Computed values

At the HSE06 hybrid DFT level, InGa5P6 (space group P3m1) shows a computed smallest direct gap of 1.723 eV and a hole mass (harmonic mean over directions) of 0.332 m_e.